Calculated properties

TaNb$_6$In in Pm$\bar{3}$ by r2SCAN meta-GGA → a 5.290 Å
Co$_2$AlSi, (110) thin film, thickness: approx. 8 Å, indexing: ordered cell by DFT (PBEsol) → a 3.791 Å, b lattice parameter 6.044 Å, average nearest-neighbor distance 2.345 Å, vertical distance between the top and bottom atoms 6.054 Å
cubic BaFeO3 in Pm-3m, Cr substituting for Fe, 1 in 7 by r2SCAN meta-GGA → a 4.001 Å, average distance from the impurity site to the 6 nearest atoms 1.986 Å, ΔV/V (per-atom volumes) 4.762 %
Bi$_2$Ge$_3$O$_9$ in P6$_3$/m, Cd$_{Bi}$ defect, site fraction 1/4 by r2SCAN meta-GGA → a 6.841 Å, c lattice constant 10.18 Å, ΔV/V (per-atom volumes) -1.882 %
Sc$_3$SiSe, (100) thin film, thickness: approx. 15 Å, indexing: ordered cell by DFT (PBEsol) → a 3.739 Å, b lattice parameter 7.592 Å, average nearest-neighbor distance 2.642 Å, vertical distance between the top and bottom atoms 13.10 Å
Ba8Mg4AsO11 in C2 by r2SCAN meta-GGA → a 6.126 Å, b lattice parameter 11.35 Å, c lattice constant 13.37 Å
Ag$_2$Cu$_4$Al in R3m by r2SCAN meta-GGA → a 2.738 Å, c lattice constant 44.67 Å, density 8.536 g/cc, average nearest-neighbor distance 2.579 Å, minimum nearest-neighbour distance 2.498 Å
InGa$_2$Al$_3$Sb$_6$ in Pm by r2SCAN meta-GGA → a 6.208 Å, b lattice parameter 4.403 Å, c lattice constant 13.23 Å